First-principles data

| Crystal | Space group | Case | Theory | Result |
|---|---|---|---|---|
| Ba2CaSr3F6 | C2/m, no. 12 | - | HSE06 | heat of formation -2.93 eV atom⁻¹ |
| As4Se3Te3 | Cm | -2% biaxial strain in the (100) plane | PET-OMAD-S+D3(BJ) (machine-learned potential) | lowest optical phonon frequency at Γ (imaginary shown as negative) 46.30 cm^-1 |
| Rb4RuO4 | C2/m | +2.25% shear strain between [100] and [010] | SCAN+rVV10 | maximum site-projected spin moment 1.326 μB |
| CaZn2Sn | Fm-3m, no. 225 | - | PBEsol | average volume per atom 20.5 Å³/atom |